Calculated properties

Q: What does rev-vdW-DF2 give for an ordered monolayer of the thiol C11H22S (R-SH → RS* + H*, R = undec-10-enyl, H* on a surface anion) on clean (10-10) facet of GaN (grafting density 2.43 molecules/nm², 2 per simulation cell) (remark: this kind of calculation missed its lab check; such tilts were far too large)?
A: The avg. tail tilt vs. surface normal is 66 °.

Q: What does rev-vdW-DF2 give for an ordered monolayer of the phosphonic acid C6H6F9O3P (R-PO(OH)2 → RPO3H* + H*, R = 1H,1H,2H,2H-perfluorohexyl, H* on a surface anion) on clean rutile SnO2(110) (grafting density 3.11 molecules/nm², 2 per simulation cell) (remark: this kind of calculation missed its lab check; sensitive to the slab's thickness; such tilts were far too large; a proton has passed between the heads, so the equation gives their average form)?
A: The avg. tail tilt vs. surface normal is 48.5 °.

Q: What does rev-vdW-DF2 give for an ordered monolayer of the carboxylic acid C9H18O2 (R-COOH → RCOO* + ½ H2, R = octyl) on tetragonal W2N of β-Mo2N type, bare (001) surface (grafting density 3.64 molecules/nm², 2 per simulation cell) (remark: this kind of calculation missed its lab check; such tilts were far too large)?
A: The avg. tail tilt vs. surface normal is 47 °.

Task: estimate the rev-vdW-DF2 result for an ordered monolayer of the thiol C4H10S (R-SH → RS* + H*, R = butyl, H* on a surface anion) on clean β-Ga2O3 (010) surface (grafting density 2.91 molecules/nm², 2 per simulation cell) (remark: this kind of calculation missed its lab check; such tilts were far too large).
Answer: avg. tail tilt vs. surface normal 56 °